First-principles data

the clean (100) surface of MgO following HBr adsorption to a coverage of 8.5 molecules/nm² (1.41 nm² cell) was studied in r2SCAN+rVV10 (remark: a rebuilt layer, which a real surface needn't reach; from a provisional projection), where its mean bromine–magnesium ICOHP for added bromine that is 2-fold coordinated by magnesium and sits over 0.6 Å below at least one of those atoms equals -1.31 eV and its average Br-Mg bond order (ICOBI) for added Br bonded to 2 Mg (at least one of them more than 0.6 Å above the Br) equals 0.19.